| formula | space group | system | functional | result |
|---|---|---|---|---|
| rock-salt LuS | #225 | +0.75% (001) biaxial strain | DFT (PBE) | mean density of states in a window of roughly ±0.2 eV centred on EF 0.437 states/eV per atom; average band velocity magnitude at EF 8.857 10⁵ m/s; energy relative to the unstrained structure 1.596 meV per atom; mean in-plane stress σ∥ (positive = tensile) 1.916 GPa |
| stishovite (O2Si) | #136 | +2% axial strain in the [110] direction | PET-MAD-S 1.6 (machine-learned potential) | energy relative to the unstrained structure 5.123 meV per atom; σ (uniaxial, tension positive) 10.15 GPa |